Crystal, Case, Method, Remark, Ground-state Bader charge of Ru [e], "Ru Bader charge (core-hole state, incl. hole charge) [e]", Spread of the Ru 3d5/2 initial-state shifts across like atoms (highest minus lowest) [eV]
Ru(0001) surface with a 1/4 ML p(2×2) oxygen adlayer in hcp hollow sites, "surface Ru atom (bonded to O and 9 Ru, and to Cl of the adsorbate; 1.1 Å below the adsorbate-free surface's top heavy atom; one of 4 alike) beside reacted PCl3 (split into ClP (on O and Ru) and 2 × Cl (on Ru)), coverage 0.99 × 10¹⁴ cm⁻²", r²SCAN on r²SCAN+rVV10 geometries, other products may be lower, 0.31, 0.00, 0.08